Task: estimate the r²SCAN+rVV10 with HSE06 band edges result for the ScN(100)/CuAlS2(101) interface.
Answer: VBM of ScN relative to CuAlS2 0.848 eV and CBM of ScN relative to CuAlS2 -1.36 eV